[DFT (PBEsol)] (110) cubic nickel(II) sulfide surface (No. 225), d_slab = 9.9 Å: electron work function = 5.02 eV